DFT results

OH-terminated amorphous SiO<sub>2</sub> (4.1 OH nm⁻²), reaction [C2H3O2]* + Hf(NO3)4 → NO3* + [C2H3O2]Hf(NO3)3 at a full inhibitor layer of acetic acid (bound by AcOH + OH* → C2H3O2* + H2O; 3.4 per nm²), 1.45 nm² cell, gas at 10 Pa by transition-state theory on optB88-vdW//r2SCAN+rVV10 (remark: not checked against measurements; an unconfirmed saddle; one patch of a glass that a learned potential made; the slab has a lower form; with estimated vibrations) -> decadic logarithm of the rate coefficient in s⁻¹ for reaction out of the adsorbed state at 250 °C -4.1
the gas-phase dissociative electron attachment e⁻ + Si(iPr)4 → Si(iPr)3 + iPr⁻ by ωB97M-V//ωB97X-D3(BJ) (remark: not checked against measurements) -> thermodynamic threshold energy at 0 K 3.87 eV
gaseous Ru(O)H2, name: dihydridooxoruthenium by r2SCAN-D4//ωB97X-D3(BJ) (remark: not checked against measurements) -> ionization energy without geometry relaxation 9.34 eV, adiabatic ionisation energy to the rearranged cation 8.30 eV, VEA 1.11 eV, adiabatic electron affinity (AEA) 1.51 eV, first VDE of the corresponding monoanion 1.91 eV
hcp Ru(0001) / Sc-terminated CrB-type ScSi(010) junction, listed from the bottom up, matched at 9:4 surface cells, strained by up to 2.1%, close-packed rows parallel by RPBE (remark: the same calculation in r2SCAN missed its lab check; an idealized interface; a lower structure may exist) -> adhesion work of ScSi atop Ru 2.54 J m⁻²
non-crystalline In-Ga oxide of metal composition In:Ga = 1:1, O atom (bonded to 2 In and 1 Ga; to 2 In and 2 Ga without the defect; 3.87 Å from the defect) at an O vacancy holding two H (charge +2; as one H on metal and a hydroxyl; the missing O was bonded to 2 In and 1 Ga; nearest metals Ga at 1.9 Å, In at 2.3 Å, In at 2.3 Å, Ga at 3.6 Å and In at 3.7 Å) by LAK on r2SCAN geometries (remark: such values missed their lab check; a learned potential made the glass) -> oxygen-17 quadrupolar coupling C_Q 4.86 MHz
a single Mo adatom at a close-packed step of Cu(100) by r2SCAN+rVV10 (remark: the adatom is metastable, as it's lower once it enters or rearranges the surface) -> E<sub>step</sub> − E<sub>terrace</sub> (adatom at the lower step edge) -0.639 eV
Os<sub>3</sub>Sn<sub>7</sub> in Im-3m, r2SCAN structure by r2SCAN + SOC + Boltzmann transport with a constant relaxation time (remark: the same calculation in r2SCAN missed its lab check on Hall coefficients for a constant mean free path) -> low-field ordinary Hall constant at 295 K (positive if hole-like) 30.6 ×10⁻¹⁰ m³/C
wurtzite AlP, 180° domain wall, (21-30) wall plane, an IDB* with a kink every 2½ cells, whose step moves those kinks by r2SCAN+rVV10 (remark: not checked against measurements; small changes of the gap are unreliable) -> calculated E<sub>gap</sub> (of a single domain, on the supercell's k-mesh) 2.3 eV, calculated E<sub>gap</sub> (with the walls, on the supercell's k-mesh) 2.2 eV, valence band edge relative to the single-domain value 0.01 eV, CBO relative to a single domain 0.01 eV
ZB Al<sub>0.75</sub>Sc<sub>0.25</sub>N:Be,O (4.17% of cations replaced by Be, 4.17% of anions by O), stress-free, one quasi-random Al34Sc12Be2N46O2 cell by LDA (remark: not checked against measurements) -> ΔE relative to wurtzite 96.5 meV per formula unit
a-In–Ga–Zn–O with cation ratio In:Ga:Zn = 4:2:3, metal with a share of the trapped electrons at an O vacancy holding one H (charge -1; with two electrons trapped on metals) by r2SCAN (remark: such values missed their lab check, which had only other elements; a learned potential made the glass; most sites may ionize in a larger cell; some sites include a lasting rearrangement of the glass; most sites are probably less stable than at charge +1) -> ¹¹⁵In NMR quadrupolar coupling magnitude abs(C_Q), averaged over 18 In sites 260 MHz, magnitude of the ¹¹⁵In NQCC C_Q, lowest of 18 In-occupied sites 117 MHz, highest absolute value of C_Q(¹¹⁵In) across 18 sites occupied by indium 454 MHz, ¹¹⁵In NQCC (C_Q) magnitude scatter (1σ, N = 18 In sites) 84 MHz, mean magnitude of the ¹¹⁵In quadrupolar coupling constant C_Q over the 6 sites coordinated by 3 O 299 MHz, size of the quadrupole coupling C_Q of ¹¹⁵In (mean over the 3 sites where it's bonded to 3 O and 1 H) 285 MHz
non-crystalline In-Zn oxide of metal composition In:Zn = 1:1, Zn atom (bonded to 4 O; 2.52 Å from the defect) at interstitial H (charge -1; as a hydroxyl; nearest metals Zn at 2.5 Å, In at 2.6 Å, In at 2.7 Å, Zn at 2.8 Å and In at 2.8 Å) by r2SCAN (remark: such values missed their lab check; a learned potential made the glass; it may ionize in a larger cell; metals trap two of the electrons, and in HSE06 such forms are almost never as stable as charge +1; includes a lasting rearrangement of the glass) -> electric quadrupole interaction constant C_Q(⁶⁷Zn) -22.2 MHz, asymmetry parameter of the nuclear quadrupole interaction 0.65
CN on CN-precovered Ru(0001) (precoverage 3.9 nm⁻²), 1.02 nm² cell by r2SCAN+rVV10//rev-vdW-DF2 (remark: the same calculation in rev-vdW-DF2 missed its lab check on clean surfaces) -> formation energy referenced to gas-phase CH<sub>4</sub>, NH<sub>3</sub> and H<sub>2</sub> 2.40 eV, shift in adsorption energy vs. the clean surface (positive if weaker) 0.59 eV
silicon (Si), B<sub>Si</sub>–Co<sub>i</sub> pair, charge 0, spin 1, about C3v symmetry, nucleus: B with 4 Si at 2.09 to 2.15 Å and 1 Co at 2.17 Å, part of the defect, 2.17 Å from the atom with the most spin by PBEsol on HSE06 geometries -> isotropic ¹¹B hyperfine coupling constant 0.00 MHz, A<sub>dip</sub>(¹¹B) (A∥ = A<sub>iso</sub> + 2A_dip) -0.44 MHz, ¹¹B quadrupolar coupling constant C<sub>Q</sub> -0.57 MHz, atomic spin population (Voronoi partitioning) 0.094 electrons
o-Hf<sub>0.5</sub>Zr<sub>0.5</sub>O<sub>2</sub> (Pca2₁, polar), (111) film at +3% biaxial strain, one quasi-random Hf16Zr16O64 cell, uniform polarization reversal with the polar and spacer layers swapping roles by PBEsol (remark: the same calculation in r2SCAN+rVV10 missed its lab check; another path to the same state is lower; real films switch at far lower fields) -> homogeneous-switching coercive field from the path's steepest slope, forward 12.2 MV/cm, intrinsic coercive field for backward switching, from the steepest slope of the energy path 12.0 MV/cm
a-In–Ga–Zn–O with cation ratio In:Ga:Zn = 1:1:4, O atom (bonded to 1 In, 1 Ga and 2 Zn; 3.50 Å from the defect) at interstitial H (charge -1; as a hydroxyl; nearest metals Zn at 2.4 Å, Zn at 2.6 Å, Zn at 2.6 Å, Ga at 2.7 Å and In at 2.7 Å) by LAK on r2SCAN geometries (remark: such values missed their lab check; a learned potential made the glass; the structure isn't a minimum in HSE06; it may ionize in a larger cell; metals trap two of the electrons, and in HSE06 such forms are almost never as stable as charge +1) -> oxygen-17 quadrupolar coupling C_Q -2.64 MHz
4H-SiC(0001), with one H on each top Si atom, after adsorbing 1.0 HF per nm², 0.98 nm² cell by r2SCAN+rVV10 (remark: a rebuilt layer, which a real surface needn't reach; on the hexagonally stacked one of this polytype's two terraces) -> back-bond scission count per cell 1
RuAl in Pm-3m, free-standing 0.75 nm thick (100) film, 5 atomic layers, both faces Al-terminated, with 5.6 Cl atoms/nm² adsorbed in an ordered layer on the top face by PBEsol on rescaled r2SCAN geometries (remark: not checked against measurements) -> adsorption energy per Cl atom relative to ½ Cl<sub>2</sub> (negative = bound, no ZPE) -2.46 eV
aqueous half-reaction [MoOF2(OH)2]⁻ + H2O + e⁻ ⇌ [MoF2(OH)4]²⁻ by LC-ωPBE-D3(BJ)/SMD//B3LYP-D4 with no outer waters and a literature proton hydration energy (remark: the same calculation in ωB97M-V/SMD missed its lab check; the method's mean absolute error on like measurements is 0.44 V) -> standard reduction potential vs. SHE -1.23 V
non-crystalline In-Zn oxide of metal composition In:Zn = 2:1, In atom (bonded to 6 O; 2.59 Å from the defect) at interstitial H (charge -1; as a hydroxyl; nearest metals Zn at 2.5 Å, Zn at 2.6 Å, In at 2.6 Å, In at 2.6 Å and In at 2.8 Å) by LAK on r2SCAN geometries (remark: such values missed their lab check, which had only other elements; a learned potential made the glass; it may ionize in a larger cell; metals trap two of the electrons, and in HSE06 such forms are almost never as stable as charge +1; includes a lasting rearrangement of the glass) -> ¹¹⁵In quadrupolar coupling constant C_Q -314 MHz
gas-phase dissociation AlBr3(PMe3) → AlBr2(PMe3) + Br by B2GP-PLYP-D3(BJ)//ωB97X-D3(BJ) (remark: not checked against measurements) -> bond dissociation energy (BDE) at 0 K 4.54 eV
gas-phase electron–IrOBr collision process yielding the IrBr⁺ fragment ion, a neutral O atom and 2 free electrons by CCSD(T)//ωB97X-D3(BJ) (remark: not checked against measurements; some of this molecule's thresholds have a large triples correction; spin-contaminated) -> thermodynamic threshold energy at 0 K 14.15 eV
a-In–Ga–Zn–O with cation ratio In:Ga:Zn = 3:1:1, In atom (neighbours O at 2.10, 2.18, 2.18, 2.22, 2.25 and 2.34 Å; nearest metal Zn at 2.98 Å; 3.66 Å from the defect) at interstitial H (charge 0; as H on metal; nearest metals Zn at 1.7 Å, In at 1.9 Å, In at 3.4 Å, In at 3.5 Å and Zn at 3.6 Å) by r2SCAN (remark: a learned potential made the glass; the structure isn't a minimum in HSE06; this form is never the stable one in HSE06) -> s-orbital spin population in the atom's PAW sphere -0.002 electrons, on-site p spin magnetisation within the PAW radius -0.002 electrons, d-orbital spin population in the atom's PAW sphere 0.001 electrons
gaseous [Mg(tBu)2]2 by PBE0-D3(BJ) -> minimum Mg-C distance from the central atom to a ligand 2.123 angstrom, max. Mg-C bond length (central atom to ligand) 2.287 angstrom, partial charge on the central Mg from IAO population analysis 1.44 e, QTAIM charge on the central Mg 1.62 e, central atom–central atom distance 2.621 angstrom
non-crystalline In-Zn oxide of metal composition In:Zn = 1:3, O atom (bonded to 1 In and 3 Zn; to 1 In and 4 Zn without the defect; 2.48 Å from the defect) at an O vacancy holding one H (charge +1; as H on metal; the missing O was bonded to 2 In and 2 Zn; nearest metals Zn at 1.8 Å, In at 2.2 Å, In at 2.4 Å, Zn at 2.6 Å and Zn at 3.0 Å) by LAK on r2SCAN geometries (remark: such values missed their lab check; a learned potential made the glass; the sign means little, as η is near 1) -> oxygen-17 quadrupolar coupling C_Q 1.08 MHz